Calculated properties

According to AM05, CuAg3Pb2Te6 (space group P1) (remark: doubtful: it includes the strain energy of another functional's geometry) has an energy of mixing from Cu2PbTe3 and Ag2PbTe3 in the Imm2 structure of -0.515 meV/atom.